Computed values

Compound, Space group, Theory, Enthalpy of formation [eV/atom], experiment
Sc2MnRh3, Cmmm, DFT-r2SCAN, -0.89, -
FeSn, C2/m, DFT-r2SCAN, 0.14, -
tetragonal Na4PuO5, I4/m, r2SCAN+U, -2.26, -
monoclinic ZnC4O4·2H2O, C2/c, DFT-r2SCAN, -0.86, -
tetragonal YPtAg2, I4/mmm, DFT-r2SCAN, -0.59, -
tetragonal Ta4CoGe, P4/mcc, DFT-r2SCAN, -0.30, -
monoclinic TaIrSi, P21/m, DFT-r2SCAN, -0.83, -
triclinic C12H28N6NiO6, P-1, r2SCAN+rVV10, -0.26, -
orthorhombic CaNiNb2N4, Cmcm, DFT-r2SCAN, -1.04, -
orthorhombic La2HfO5, Pnma, DFT-r2SCAN, -3.77, -
orthorhombic Cu14ZnAs, Amm2, DFT-r2SCAN, 0.02, -
cubic CrFe3, Pm-3n, DFT-r2SCAN, 0.10, -
trigonal CsTbSnI6, P312, r2SCAN+rVV10, -1.27, -
monoclinic Cs2RbK2ReO6, C2/m, DFT-r2SCAN, -1.79, -
Sr2AgGa, P4/mmm, DFT-r2SCAN, -0.30, -
monoclinic ordered K1.5Li0.5NpTe3, C2/m, r2SCAN+rVV10, -1.23, -
BaAu9Bi2, R-3m, DFT-r2SCAN, -0.24, -
orthorhombic Ag3SnF8, C222, DFT-r2SCAN, -1.81, -
monoclinic CoF3, C2/m, r2SCAN+U+rVV10, -2.02, "CoF3 (R-3c): formation enthalpy -187 kcal/mol (single crystal, 298 K)"
monoclinic Rb2Tl3AgBr6, C2/m, r2SCAN+rVV10, -1.17, -
monoclinic Tl3RuBr6, P21/c, r2SCAN+rVV10, -0.71, -
monoclinic HfSeS, P21/m, r2SCAN+rVV10, -1.67, -
Na2PSeS2, C2/m, DFT-r2SCAN, -0.96, -
triclinic MgV6O5F19, P1, r2SCAN+U+rVV10, -2.85, -